Relaxed structures from a DFT study of interstitial O near the interface of SiO2 on 4H-SiC(11-20)

They can include metastable forms and reference structures, such as a clean host or a free molecule. Learned potentials proposed many of the starting structures, and made any amorphous part.

A periodic cell (C80H4O58Si106, charge -2), relaxed in r2SCAN:
248
Lattice="10.6618 0 0 0 10.0772 0 0.455 0.5969 26.1351" pbc="T T T"
C 8.108 2.11 0.522
Si 2.811 0.146 0.615
C 2.839 2.071 0.568
C 6.421 9.517 0.62
Si 8.122 0.207 0.717
Si 4.574 5.187 0.728
C 4.555 7.074 0.67
C 10.051 7.217 0.742
Si 6.346 7.621 0.668
C 1.088 9.509 0.75
Si 1.029 2.627 0.755
Si 6.335 2.721 0.771
C 0.937 4.525 0.768
C 6.34 4.593 0.812
Si 9.923 5.348 0.785
Si 1.174 7.665 0.893
Si 9.026 2.726 2.139
Si 5.452 0.147 2.168
Si 0.13 0.169 2.223
C 0.127 2.053 2.249
Si 3.702 2.664 2.183
C 3.687 4.548 2.239
C 7.273 7.105 2.222
Si 9.049 7.768 2.239
C 3.677 9.614 2.191
C 9.018 9.656 2.228
C 5.466 2.035 2.256
C 9.031 4.617 2.265
Si 1.913 5.158 2.288
Si 7.252 5.221 2.309
Si 3.722 7.71 2.259
C 1.985 7.029 2.371
C 2.797 2.057 3.731
C 8.138 2.087 3.716
C 6.36 9.614 3.723
Si 2.804 0.165 3.751
Si 8.132 0.193 3.764
Si 1.015 2.678 3.793
Si 6.354 2.68 3.787
C 1.019 4.56 3.812
C 6.353 4.571 3.808
Si 4.58 5.196 3.789
Si 9.912 5.21 3.811
C 4.615 7.097 3.776
C 9.918 7.113 3.782
Si 1.039 7.717 3.829
Si 6.383 7.73 3.774
C 1.03 9.607 3.758
Si 0.136 0.167 5.313
Si 5.468 0.166 5.294
C 0.131 2.058 5.317
C 5.466 2.059 5.311
Si 3.687 2.682 5.296
Si 9.019 2.693 5.3
C 3.689 4.572 5.314
C 9.021 4.58 5.329
Si 1.914 5.201 5.345
Si 7.244 5.207 5.343
C 1.925 7.098 5.346
C 7.256 7.104 5.311
Si 3.703 7.722 5.319
Si 9.027 7.733 5.324
C 3.692 9.612 5.287
C 9.016 9.625 5.296
Si 2.802 0.167 6.844
Si 8.13 0.174 6.85
C 2.797 2.062 6.825
C 8.128 2.068 6.835
C 4.588 7.1 6.843
C 9.916 7.107 6.85
C 1.024 9.616 6.843
C 6.354 9.615 6.829
Si 1.018 2.687 6.868
Si 6.35 2.688 6.865
C 1.023 4.575 6.867
C 6.355 4.577 6.86
Si 4.58 5.204 6.866
Si 9.909 5.21 6.876
Si 1.032 7.727 6.878
Si 6.363 7.726 6.861
C 5.461 2.064 8.389
C 10.788 2.068 8.396
Si 3.684 2.688 8.382
Si 9.012 2.695 8.402
C 3.688 4.576 8.387
C 9.02 4.581 8.394
Si 1.913 5.207 8.418
Si 7.242 5.207 8.415
C 1.922 7.104 8.396
C 7.253 7.104 8.387
Si 3.7 7.723 8.393
Si 9.026 7.731 8.399
C 3.688 9.613 8.371
C 9.016 9.622 8.376
Si 5.465 10.246 8.391
Si 10.792 10.252 8.396
C 2.787 2.061 9.893
C 8.12 2.073 9.93
C 1.018 4.583 9.939
C 6.362 4.583 9.93
Si 4.588 5.201 9.947
C 4.596 7.098 9.903
C 9.922 7.111 9.914
Si 1.034 7.731 9.943
Si 6.372 7.723 9.949
C 1.016 9.625 9.922
C 6.351 9.613 9.916
Si 2.796 10.245 9.924
Si 8.122 10.256 9.93
Si 1.012 2.697 9.955
Si 6.343 2.697 9.957
Si 9.902 5.213 9.953
Si 3.683 2.692 11.432
C 3.685 9.6 11.446
C 9.004 9.634 11.448
C 5.451 2.051 11.476
C 10.768 2.089 11.495
Si 8.996 2.712 11.496
C 3.677 4.572 11.458
C 9.023 4.591 11.475
Si 1.922 5.215 11.493
Si 7.229 5.196 11.545
C 1.939 7.108 11.454
C 7.282 7.105 11.468
Si 3.72 7.709 11.452
Si 9.043 7.741 11.467
Si 5.452 10.247 11.471
Si 10.777 10.268 11.473
C 2.727 2.042 12.878
C 4.667 7.039 12.92
C 8.096 2.076 13.034
Si 1.019 2.752 13.042
Si 6.34 2.762 13.047
C 1.056 4.643 13.046
C 6.338 4.566 12.993
Si 4.629 5.149 13.027
Si 9.915 5.246 13.029
C 9.946 7.134 12.973
Si 1.066 7.745 13.007
Si 6.424 7.696 13.036
C 1.003 9.621 12.984
C 6.316 9.62 13
Si 2.759 10.245 12.972
Si 8.083 10.261 12.997
Si 3.547 2.602 14.405
Si 3.853 7.713 14.392
C 9.015 9.608 14.444
C 10.763 2.046 14.545
C 5.339 2.076 14.53
Si 9.014 2.79 14.498
C 2.082 7.231 14.514
C 3.709 9.554 14.459
Si 10.713 10.255 14.479
C 3.652 4.496 14.571
C 9.105 4.621 14.554
Si 1.938 5.345 14.624
C 7.322 7.24 14.643
Si 9.111 7.763 14.553
Si 5.43 10.275 14.556
Si 7.587 5.498 15.271
H 8.534 9.981 15.356
H 2.884 2.042 15.595
O 10.084 7.091 15.698
O 4.745 7.378 15.745
O 3.04 9.498 15.778
O 0.509 2.338 15.934
O 5.459 2.725 15.851
O 0.975 5.12 15.881
O 6.167 5.134 15.949
Si 1.742 8.428 15.925
O 0.58 9.557 15.855
O 6.168 9.599 15.859
Si 4.847 4.274 15.978
Si 6.266 7.957 16.01
O 8.608 2.357 16.051
Si 9.966 5.382 16.15
O 8.398 5.717 16.691
Si 9.936 2.718 16.971
O 10.092 4.234 17.433
O 4.154 4.5 17.432
O 1.687 7.7 17.367
O 6.746 7.677 17.534
O 9.847 1.837 18.326
Si 4.477 4.19 18.962
Si 1.743 7.833 18.956
Si 7.093 8.256 18.985
O 8.579 8.924 19.022
O 4.179 2.638 19.274
O 6.029 4.413 19.344
O 3.345 7.98 19.273
O 5.83 9.249 19.31
O 0.634 8.955 19.401
Si 9.33 2.08 19.826
O 1.373 6.516 19.84
O 3.472 10.351 19.812
O 7.779 2.521 19.924
Si 4.362 9.038 19.946
O 3.571 5.076 19.952
Si 9.825 9.234 20.029
O 1.754 2.21 20.224
O 7.107 7.195 20.208
Si 3.298 1.771 20.28
Si 6.895 3.726 20.523
O 9.63 0.671 20.553
O 10.107 3.194 20.706
Si 2.371 5.696 20.818
O 7.75 4.899 21.229
Si 0.918 3.055 21.312
O 9.718 8.387 21.403
O 1.523 4.53 21.539
O 4.591 8.624 21.494
Si 7.153 6.352 21.575
O 5.932 3.195 21.701
O 3.725 1.884 21.836
O 3.013 6.584 22.022
O 5.644 6.292 22.188
Si 4.405 7.313 22.41
Si 5.057 2.253 22.647
O 8.091 6.975 22.747
O 0.981 2.296 22.764
Si 8.971 8.328 22.822
O 5.891 0.928 23.002
O 7.973 9.554 23.15
Si 7.187 0.654 23.925
O 8.087 2.011 23.935
O 4.416 7.821 23.944
O 4.621 2.982 24.017
O 10.117 8.258 23.977
Si 0.867 3.119 24.148
O 10.05 3.772 24.062
O 2.249 3.987 24.324
O 7.599 4.551 24.435
Si 8.651 3.292 24.749
Si 3.667 3.666 25.11
Si 3.966 8.326 25.393
Si 10.302 8.966 25.409
O 6.476 10.471 25.389
O 4.31 5.104 25.542
Si 7.768 5.789 25.502
O 7.447 7.413 25.468
O 0.972 9.939 25.52
O 3.875 9.968 25.477
O 9.154 10.107 25.531
O 0.774 2.438 25.622
H 6.023 2.878 25.742
O 9.378 5.653 25.681
O 2.473 7.729 25.712
H 1.918 5.522 26.035

A periodic cell (C80H4O58Si106), relaxed in r2SCAN:
248
Lattice="10.6618 0 0 0 10.0772 0 0.455 0.5969 26.1351" pbc="T T T"
C 8.106 2.119 0.52
Si 2.808 0.159 0.618
C 2.829 2.081 0.58
C 6.42 9.524 0.61
Si 8.121 0.216 0.711
Si 4.574 5.193 0.717
C 4.554 7.081 0.662
C 10.053 7.225 0.744
Si 6.345 7.628 0.658
Si 1.023 2.636 0.763
Si 6.333 2.728 0.762
C 0.934 4.533 0.774
C 6.339 4.6 0.809
Si 9.923 5.356 0.782
C 1.09 9.517 0.757
Si 1.177 7.673 0.89
Si 9.023 2.733 2.133
Si 0.127 0.175 2.223
Si 5.45 0.153 2.158
Si 3.699 2.671 2.18
C 3.686 4.554 2.235
C 7.272 7.111 2.218
Si 9.048 7.774 2.234
C 3.677 9.619 2.193
C 9.015 9.662 2.228
C 5.464 2.041 2.251
C 0.121 2.058 2.257
C 9.028 4.624 2.266
Si 1.912 5.164 2.284
Si 7.25 5.227 2.301
Si 3.721 7.715 2.25
C 1.985 7.035 2.373
Si 2.802 0.169 3.745
C 2.794 2.061 3.734
C 8.135 2.09 3.718
C 6.359 9.617 3.721
Si 8.129 0.197 3.757
Si 1.012 2.682 3.79
Si 6.352 2.684 3.775
C 1.016 4.563 3.815
C 6.349 4.574 3.805
Si 4.578 5.2 3.776
Si 9.91 5.215 3.805
C 4.613 7.101 3.775
C 9.916 7.117 3.785
Si 1.037 7.721 3.824
Si 6.381 7.734 3.763
C 1.028 9.611 3.763
Si 0.134 0.169 5.308
Si 5.465 0.166 5.281
C 0.128 2.06 5.322
C 5.463 2.059 5.305
Si 3.684 2.683 5.286
Si 9.017 2.694 5.291
C 3.685 4.573 5.309
C 9.018 4.582 5.332
Si 1.911 5.204 5.336
Si 7.242 5.208 5.329
C 1.922 7.1 5.349
C 7.254 7.105 5.31
Si 3.7 7.724 5.308
Si 9.025 7.735 5.319
C 3.689 9.613 5.29
C 9.014 9.626 5.301
Si 2.799 0.166 6.835
Si 8.128 0.173 6.842
C 2.792 2.061 6.828
C 8.125 2.068 6.838
Si 6.347 2.685 6.843
Si 4.575 5.204 6.844
C 4.585 7.099 6.843
Si 6.36 7.725 6.845
C 6.353 9.613 6.828
Si 1.015 2.686 6.861
C 1.019 4.575 6.87
C 6.35 4.574 6.854
Si 9.907 5.21 6.866
C 9.914 7.107 6.859
Si 1.029 7.728 6.872
C 1.02 9.616 6.851
C 5.457 2.057 8.376
C 10.783 2.066 8.404
Si 3.677 2.681 8.369
Si 9.009 2.692 8.389
C 3.683 4.571 8.375
C 9.014 4.58 8.402
Si 1.908 5.208 8.403
Si 7.239 5.202 8.384
C 1.919 7.104 8.405
C 7.252 7.096 8.385
Si 3.697 7.723 8.379
Si 9.025 7.731 8.396
C 3.686 9.61 8.376
C 9.014 9.62 8.386
Si 5.463 10.239 8.373
Si 10.79 10.25 8.393
C 2.772 2.052 9.895
C 8.121 2.071 9.937
Si 1.003 2.694 9.949
Si 6.338 2.673 9.918
C 1.006 4.581 9.938
C 6.351 4.568 9.916
Si 4.572 5.201 9.907
Si 9.907 5.216 9.938
C 4.594 7.094 9.905
C 9.922 7.112 9.936
Si 1.033 7.735 9.94
Si 6.373 7.718 9.923
C 1.011 9.625 9.937
C 6.356 9.598 9.911
Si 2.789 10.238 9.916
Si 8.127 10.249 9.928
C 5.41 1.99 11.41
Si 3.652 2.668 11.421
C 3.633 4.557 11.404
Si 7.271 5.214 11.431
Si 3.709 7.71 11.438
Si 5.44 10.204 11.44
C 10.778 2.096 11.523
Si 9.006 2.705 11.485
C 9.046 4.595 11.5
Si 1.895 5.216 11.47
C 1.93 7.109 11.471
C 7.295 7.105 11.467
Si 9.061 7.751 11.481
C 3.672 9.591 11.459
C 9.014 9.638 11.47
Si 10.791 10.274 11.484
C 6.209 4.439 12.752
C 2.751 2.06 12.938
Si 6.279 2.601 12.93
Si 4.514 5.155 12.919
C 4.668 7.031 12.914
C 8.079 2.083 13.023
Si 9.961 5.271 13.032
C 9.966 7.15 13.037
Si 6.415 7.71 13.003
Si 1.092 7.767 13.027
C 1.012 9.645 13.021
C 6.322 9.619 13.002
Si 8.097 10.248 13.008
Si 2.779 10.253 12.998
Si 1.028 2.75 13.076
C 1.095 4.648 13.081
O 6.537 4.514 14.142
Si 3.885 7.702 14.412
C 5.368 2.072 14.54
Si 3.596 2.65 14.464
Si 8.969 2.784 14.492
C 2.1 7.241 14.547
C 3.741 9.545 14.479
C 9.014 9.604 14.494
Si 10.72 10.261 14.525
C 10.723 2.074 14.597
C 3.797 4.548 14.584
C 9.156 4.67 14.61
Si 2.07 5.357 14.622
C 7.314 7.22 14.621
Si 9.081 7.757 14.585
Si 5.454 10.263 14.578
Si 7.505 5.445 15.03
H 8.522 9.989 15.396
H 2.903 2.157 15.67
O 5.625 2.757 15.811
O 4.795 7.319 15.757
O 3.086 9.519 15.809
O 1.124 5.089 15.919
O 9.798 6.956 15.9
O 0.588 9.507 15.876
O 6.195 9.566 15.868
O 8.485 2.401 16.028
O 0.375 2.471 15.996
Si 5.157 4.351 15.996
Si 10.19 5.349 15.999
Si 6.304 7.931 16.037
Si 1.812 8.449 15.975
O 6.593 5.14 16.361
Si 9.747 2.842 16.982
O 9.733 4.463 17.296
O 4.331 4.541 17.384
O 1.691 7.663 17.369
O 6.955 7.634 17.488
O 9.737 2.075 18.369
Si 4.545 4.238 18.946
Si 1.763 7.824 18.972
Si 7.174 8.239 18.982
O 8.629 8.965 19.024
O 3.359 8 19.242
O 5.861 9.171 19.214
O 4.103 2.728 19.256
O 6.1 4.363 19.357
O 0.67 8.961 19.382
O 3.581 10.391 19.681
O 1.397 6.503 19.841
Si 9.331 2.144 19.931
O 3.672 5.219 19.867
Si 4.4 9.046 19.898
Si 9.877 9.26 20.04
O 7.771 2.48 20.12
Si 3.303 1.765 20.244
O 1.732 2.118 20.225
O 7.201 7.167 20.181
O 9.734 0.711 20.52
Si 6.878 3.724 20.624
O 10.155 3.254 20.757
Si 2.452 5.71 20.794
Si 0.982 3.034 21.324
O 7.757 4.896 21.288
O 9.757 8.424 21.407
O 1.69 4.471 21.477
O 4.616 8.668 21.451
Si 7.194 6.371 21.59
O 3.73 1.823 21.799
O 5.843 3.263 21.755
O 3.05 6.619 21.998
O 5.677 6.358 22.17
Si 4.431 7.368 22.393
Si 5.021 2.23 22.661
O 8.138 6.998 22.744
O 1.018 2.304 22.782
Si 9.005 8.356 22.828
O 5.91 0.935 22.978
O 7.997 9.576 23.135
Si 7.197 0.665 23.918
O 8.089 2.025 23.928
O 4.421 7.873 23.924
O 4.555 2.915 24.037
O 10.146 8.277 23.977
O 10.05 3.777 24.052
Si 0.866 3.131 24.163
O 2.232 4.017 24.343
O 7.598 4.562 24.43
Si 8.651 3.305 24.744
Si 3.648 3.668 25.121
Si 3.967 8.347 25.385
Si 10.31 8.981 25.413
O 6.48 10.474 25.377
O 4.32 5.1 25.532
Si 7.77 5.797 25.499
O 7.45 7.421 25.462
O 0.977 9.954 25.53
O 3.876 9.987 25.48
O 9.157 10.116 25.529
O 0.765 2.447 25.633
H 6.02 2.884 25.734
O 9.38 5.656 25.68
O 2.477 7.741 25.708
H 1.916 5.528 26.04

A periodic cell (C80H4O58Si106), relaxed in r2SCAN:
248
Lattice="10.6618 0 0 0 10.0772 0 0.455 0.5969 26.1351" pbc="T T T"
C 8.106 2.113 0.521
Si 2.808 0.152 0.614
C 2.834 2.075 0.579
C 6.421 9.52 0.614
Si 8.123 0.211 0.709
Si 4.574 5.189 0.719
C 4.554 7.077 0.661
C 10.051 7.22 0.739
Si 6.345 7.624 0.658
C 1.086 9.512 0.747
Si 1.028 2.633 0.766
Si 6.334 2.725 0.768
C 0.937 4.529 0.771
C 6.339 4.596 0.812
Si 9.924 5.352 0.779
Si 1.174 7.669 0.886
Si 9.027 2.731 2.132
Si 0.13 0.173 2.218
Si 5.452 0.151 2.16
Si 3.704 2.669 2.182
C 3.689 4.553 2.239
C 7.274 7.11 2.217
Si 3.723 7.714 2.249
Si 9.05 7.773 2.23
C 3.678 9.618 2.191
C 9.018 9.66 2.225
C 5.467 2.039 2.258
C 0.127 2.057 2.26
C 9.032 4.621 2.264
Si 1.916 5.164 2.282
Si 7.254 5.226 2.303
C 1.986 7.035 2.369
Si 2.806 0.17 3.744
C 2.801 2.062 3.737
C 8.141 2.091 3.718
C 6.363 9.619 3.723
Si 8.134 0.198 3.755
Si 1.019 2.683 3.791
Si 6.358 2.685 3.781
C 1.023 4.565 3.814
C 6.356 4.576 3.811
Si 4.584 5.202 3.78
Si 9.916 5.216 3.801
C 4.617 7.102 3.774
C 9.92 7.118 3.781
Si 1.041 7.722 3.82
Si 6.385 7.735 3.762
C 1.033 9.612 3.759
Si 0.141 0.173 5.304
Si 5.472 0.171 5.284
C 0.137 2.063 5.323
C 5.472 2.065 5.315
Si 3.693 2.688 5.289
Si 9.025 2.698 5.288
C 3.696 4.578 5.317
C 9.027 4.585 5.327
Si 1.922 5.208 5.334
Si 7.251 5.213 5.335
C 1.929 7.104 5.345
C 7.26 7.109 5.309
Si 3.707 7.729 5.307
Si 9.031 7.739 5.314
C 3.696 9.617 5.289
C 9.021 9.63 5.297
Si 2.808 0.174 6.834
Si 8.136 0.179 6.838
C 2.806 2.068 6.832
C 8.136 2.073 6.835
C 4.593 7.107 6.842
Si 6.368 7.734 6.844
C 1.029 9.622 6.846
C 6.36 9.622 6.832
Si 1.028 2.693 6.859
Si 6.359 2.693 6.855
C 1.033 4.581 6.868
C 6.364 4.582 6.869
Si 4.589 5.212 6.854
Si 9.92 5.216 6.857
C 9.922 7.113 6.852
Si 1.037 7.734 6.866
C 5.471 2.071 8.395
C 10.8 2.073 8.402
Si 3.693 2.694 8.373
Si 9.024 2.697 8.382
C 3.703 4.583 8.394
C 9.033 4.586 8.388
Si 1.927 5.215 8.4
Si 7.259 5.217 8.401
C 1.928 7.111 8.398
C 7.259 7.112 8.385
Si 3.704 7.732 8.377
Si 9.034 7.738 8.387
C 3.694 9.621 8.375
C 9.023 9.626 8.379
Si 5.47 10.253 8.378
Si 10.8 10.257 8.387
C 2.801 2.069 9.903
C 8.132 2.073 9.922
Si 1.026 2.699 9.945
Si 6.358 2.695 9.941
C 1.045 4.587 9.939
C 6.375 4.585 9.947
Si 4.601 5.214 9.932
Si 9.928 5.218 9.917
C 4.601 7.107 9.904
C 9.929 7.114 9.922
Si 1.04 7.739 9.93
Si 6.374 7.737 9.922
C 1.022 9.631 9.929
C 6.355 9.626 9.921
Si 2.801 10.252 9.915
Si 8.132 10.255 9.917
Si 3.689 2.694 11.431
C 9.046 4.589 11.449
Si 3.712 7.724 11.432
C 5.463 2.078 11.487
C 10.784 2.091 11.505
Si 9.013 2.7 11.46
C 3.726 4.576 11.473
Si 1.957 5.222 11.468
Si 7.27 5.22 11.482
C 1.938 7.115 11.459
C 7.283 7.117 11.46
Si 9.056 7.746 11.463
C 3.687 9.614 11.453
C 9.012 9.631 11.454
Si 5.453 10.261 11.462
Si 10.787 10.269 11.471
C 2.749 2.047 12.899
Si 9.998 5.24 12.939
C 4.649 7.053 12.916
C 8.101 2.055 12.999
Si 1.035 2.735 13.05
C 1.109 4.634 13.024
Si 4.613 5.178 13.038
C 9.954 7.123 13.006
Si 6.385 7.747 12.98
Si 1.072 7.76 13.007
C 1.003 9.631 13.004
C 6.307 9.645 13.003
Si 2.767 10.25 12.979
Si 8.088 10.234 12.991
Si 6.347 2.699 13.051
C 6.398 4.58 13.072
Si 3.563 2.604 14.423
Si 9.023 2.724 14.436
C 9.149 4.595 14.433
Si 3.838 7.728 14.394
Si 7.427 5.285 14.484
C 7.244 7.138 14.542
C 2.065 7.235 14.527
Si 9.018 7.699 14.549
C 3.712 9.569 14.476
C 8.987 9.556 14.468
Si 10.702 10.216 14.51
C 10.763 2.028 14.574
C 5.361 2.09 14.581
C 3.681 4.514 14.588
Si 1.984 5.353 14.576
Si 5.45 10.253 14.602
H 8.498 9.939 15.372
H 2.89 2.094 15.633
O 5.516 2.836 15.843
O 0.998 5.074 15.828
O 4.688 7.359 15.759
O 3.022 9.533 15.788
O 6.202 9.476 15.835
Si 10.051 5.304 15.917
O 9.71 6.912 15.86
O 0.534 9.465 15.874
O 8.519 2.313 15.957
O 0.397 2.42 15.977
O 7.215 4.763 16.047
Si 6.255 7.819 16.008
Si 1.774 8.427 15.967
Si 4.732 4.278 16.108
O 5.956 5.345 16.455
Si 9.748 2.783 16.94
O 9.688 4.398 17.223
O 1.66 7.63 17.357
O 3.911 4.366 17.492
O 6.907 7.583 17.473
O 9.739 2.038 18.341
Si 4.377 4.122 19.023
Si 1.705 7.777 18.965
Si 7.091 8.213 18.956
O 8.554 8.924 19.014
O 3.308 7.915 19.244
O 5.768 9.149 19.173
O 4.109 2.577 19.343
O 5.956 4.341 19.297
O 0.602 8.913 19.359
O 3.422 10.29 19.773
Si 9.267 2.112 19.884
O 1.329 6.467 19.85
Si 4.328 8.983 19.899
O 7.705 2.485 19.997
O 3.536 5.058 20.005
Si 9.808 9.221 20.019
O 7.092 7.165 20.18
Si 3.228 1.681 20.329
O 1.692 2.152 20.269
O 9.646 0.675 20.486
Si 6.794 3.701 20.539
O 10.063 3.201 20.764
Si 2.329 5.679 20.865
O 7.67 4.874 21.21
Si 0.882 3.023 21.362
O 9.71 8.397 21.397
O 4.597 8.6 21.442
O 1.498 4.498 21.573
Si 7.12 6.343 21.572
O 5.791 3.203 21.689
O 3.675 1.751 21.876
O 2.974 6.606 22.031
O 5.614 6.293 22.18
Si 4.382 7.322 22.403
Si 5.002 2.204 22.663
O 8.082 6.968 22.717
O 0.959 2.263 22.803
Si 8.963 8.322 22.821
O 5.905 0.922 22.985
O 7.973 9.552 23.142
Si 7.193 0.654 23.923
O 8.088 2.014 23.928
O 4.406 7.853 23.924
O 4.582 2.934 24.031
O 10.11 8.248 23.972
O 10.046 3.777 24.068
Si 0.855 3.113 24.174
O 2.235 3.982 24.335
O 7.594 4.554 24.432
Si 8.645 3.296 24.747
Si 3.655 3.659 25.119
Si 3.963 8.338 25.385
Si 10.301 8.967 25.401
O 6.475 10.474 25.384
O 4.312 5.097 25.536
Si 7.768 5.79 25.5
O 7.446 7.415 25.46
O 0.97 9.942 25.518
O 3.875 9.979 25.476
O 9.152 10.108 25.524
O 0.759 2.438 25.647
H 6.019 2.879 25.742
O 9.376 5.654 25.68
O 2.474 7.733 25.708
H 1.919 5.523 26.036

A periodic cell (C80H4O58Si106, charge +1, net moment 1 μB), relaxed in r2SCAN:
248
Lattice="10.6618 0 0 0 10.0772 0 0.455 0.5969 26.1351" pbc="T T T"
C 8.108 2.12 0.518
Si 2.81 0.162 0.613
C 2.831 2.083 0.577
C 6.421 9.525 0.607
Si 8.123 0.219 0.708
Si 4.575 5.195 0.712
C 4.555 7.083 0.66
C 10.054 7.227 0.744
Si 6.346 7.63 0.654
Si 1.025 2.638 0.759
Si 6.334 2.73 0.758
C 0.935 4.535 0.773
C 6.339 4.602 0.806
Si 9.924 5.358 0.778
C 1.091 9.52 0.755
Si 1.178 7.674 0.888
Si 9.024 2.734 2.128
Si 0.129 0.177 2.22
Si 5.452 0.155 2.153
C 5.465 2.043 2.249
Si 3.701 2.673 2.174
C 3.687 4.557 2.234
C 7.273 7.113 2.217
Si 3.723 7.718 2.246
Si 9.049 7.776 2.231
C 3.678 9.621 2.192
C 9.017 9.664 2.227
C 0.123 2.061 2.256
C 9.029 4.625 2.265
Si 1.913 5.167 2.28
Si 7.251 5.229 2.296
C 1.986 7.037 2.373
Si 2.804 0.171 3.741
C 2.796 2.063 3.733
C 8.136 2.092 3.718
C 6.36 9.619 3.72
Si 8.13 0.199 3.754
Si 1.014 2.684 3.785
Si 6.354 2.686 3.77
C 1.018 4.565 3.814
C 6.351 4.576 3.805
Si 4.579 5.203 3.771
Si 9.912 5.217 3.8
C 4.614 7.103 3.774
C 9.917 7.119 3.785
Si 1.038 7.723 3.821
Si 6.382 7.736 3.758
C 1.03 9.613 3.763
Si 0.136 0.171 5.304
Si 5.467 0.168 5.276
C 0.129 2.062 5.322
C 5.464 2.061 5.305
Si 3.685 2.685 5.28
Si 9.019 2.697 5.285
C 3.687 4.575 5.309
C 9.019 4.583 5.332
Si 1.913 5.207 5.33
Si 7.244 5.211 5.322
C 1.924 7.102 5.35
C 7.256 7.107 5.309
Si 3.702 7.727 5.304
Si 9.027 7.737 5.315
C 3.692 9.615 5.29
C 9.017 9.628 5.301
Si 2.801 0.169 6.83
Si 8.131 0.175 6.838
C 2.794 2.062 6.827
C 8.126 2.069 6.838
Si 6.35 2.688 6.835
Si 4.577 5.207 6.838
C 4.588 7.101 6.843
Si 6.363 7.727 6.84
C 6.356 9.615 6.829
Si 1.017 2.689 6.854
C 1.021 4.577 6.87
C 6.351 4.575 6.855
Si 9.91 5.214 6.86
C 9.917 7.109 6.86
Si 1.032 7.731 6.868
C 1.023 9.619 6.852
C 5.458 2.058 8.375
C 10.784 2.068 8.404
Si 3.678 2.684 8.36
Si 9.013 2.695 8.382
C 3.685 4.573 8.375
C 9.016 4.582 8.404
Si 1.91 5.212 8.397
Si 7.243 5.207 8.377
C 1.922 7.107 8.406
C 7.256 7.098 8.385
Si 3.7 7.726 8.374
Si 9.029 7.733 8.392
C 3.689 9.613 8.377
C 9.018 9.622 8.387
Si 5.466 10.239 8.368
Si 10.793 10.253 8.388
C 2.771 2.055 9.893
C 8.123 2.072 9.939
Si 1.003 2.699 9.941
Si 6.343 2.678 9.902
C 1.009 4.584 9.94
C 6.353 4.57 9.918
Si 4.574 5.206 9.899
Si 9.91 5.22 9.933
C 4.598 7.097 9.907
C 9.926 7.114 9.938
Si 1.038 7.738 9.936
Si 6.378 7.718 9.919
C 1.015 9.629 9.938
C 6.362 9.598 9.912
Si 2.793 10.24 9.911
Si 8.133 10.249 9.924
C 5.407 1.987 11.404
Si 3.65 2.677 11.405
C 3.639 4.562 11.403
Si 7.276 5.215 11.425
Si 3.714 7.713 11.435
Si 5.446 10.199 11.435
C 10.78 2.099 11.528
Si 9.007 2.711 11.478
C 9.048 4.596 11.505
Si 1.899 5.223 11.465
C 1.936 7.114 11.472
C 7.301 7.104 11.47
Si 9.069 7.752 11.481
C 3.678 9.595 11.461
C 9.02 9.64 11.472
Si 10.797 10.275 11.482
C 6.209 4.435 12.763
C 2.76 2.066 12.935
Si 6.284 2.602 12.888
Si 4.517 5.165 12.912
C 4.676 7.038 12.918
C 8.073 2.079 13.036
Si 9.967 5.277 13.034
C 9.975 7.155 13.04
Si 6.428 7.705 13.006
Si 1.101 7.775 13.026
C 6.333 9.616 13.001
C 1.021 9.651 13.022
Si 8.111 10.243 13.011
Si 2.787 10.259 12.993
Si 1.026 2.76 13.074
C 1.104 4.656 13.082
O 6.536 4.523 14.148
Si 3.579 2.678 14.45
Si 3.904 7.702 14.423
Si 8.977 2.791 14.499
C 2.116 7.258 14.55
C 3.745 9.566 14.495
C 9.024 9.606 14.499
Si 10.731 10.266 14.527
C 5.38 2.061 14.584
C 10.732 2.079 14.597
C 3.806 4.555 14.584
C 9.166 4.673 14.612
Si 2.073 5.37 14.621
C 7.325 7.218 14.627
Si 9.094 7.758 14.591
Si 5.496 10.239 14.582
Si 7.52 5.445 15.032
H 8.539 9.993 15.404
H 2.929 2.156 15.669
O 5.661 2.746 15.778
O 4.809 7.317 15.766
O 3.1 9.538 15.805
O 1.135 5.101 15.918
O 9.811 6.959 15.903
O 0.604 9.522 15.879
O 6.214 9.554 15.879
O 8.493 2.404 16.031
O 0.381 2.482 15.989
Si 5.158 4.377 15.993
Si 10.199 5.352 16.008
Si 1.822 8.461 15.988
Si 6.325 7.919 16.055
O 6.604 5.12 16.361
Si 9.757 2.842 16.993
O 9.743 4.464 17.298
O 4.333 4.5 17.374
O 1.706 7.668 17.37
O 6.976 7.61 17.494
O 9.749 2.068 18.37
Si 4.548 4.231 18.954
Si 1.771 7.823 18.982
Si 7.19 8.222 18.994
O 8.641 8.952 19.022
O 3.365 8.002 19.241
O 5.872 9.15 19.203
O 4.072 2.736 19.264
O 6.108 4.341 19.34
O 0.676 8.957 19.382
O 3.615 10.392 19.668
O 3.693 5.248 19.844
O 1.403 6.495 19.837
Si 9.338 2.137 19.937
Si 4.415 9.038 19.899
Si 9.883 9.252 20.046
O 7.778 2.472 20.111
O 1.722 2.073 20.232
O 7.211 7.151 20.189
Si 3.298 1.749 20.252
O 9.735 0.702 20.522
Si 6.881 3.711 20.619
O 10.165 3.251 20.754
Si 2.466 5.703 20.786
Si 0.991 3.016 21.322
O 7.755 4.881 21.29
O 1.726 4.443 21.448
O 9.761 8.413 21.409
O 4.63 8.658 21.45
Si 7.199 6.357 21.601
O 5.831 3.25 21.735
O 3.725 1.806 21.805
O 3.056 6.612 21.993
O 5.682 6.348 22.176
Si 4.437 7.36 22.395
Si 5.019 2.222 22.66
O 8.146 6.986 22.75
O 1.019 2.3 22.785
Si 9.008 8.348 22.831
O 5.913 0.931 22.977
O 7.999 9.568 23.135
Si 7.201 0.661 23.915
O 8.092 2.022 23.925
O 4.422 7.871 23.922
O 4.56 2.919 24.032
O 10.051 3.778 24.049
O 10.151 8.274 23.979
Si 0.866 3.131 24.162
O 2.232 4.018 24.341
O 7.597 4.561 24.428
Si 8.652 3.304 24.738
Si 3.65 3.671 25.114
Si 3.967 8.349 25.381
Si 10.312 8.981 25.411
O 6.482 10.475 25.376
O 4.32 5.102 25.529
Si 7.771 5.798 25.494
O 7.451 7.422 25.46
O 0.979 9.957 25.532
O 3.878 9.988 25.478
O 9.16 10.117 25.528
O 0.764 2.449 25.634
H 6.02 2.882 25.732
O 9.38 5.657 25.678
O 2.478 7.743 25.708
H 1.917 5.529 26.038
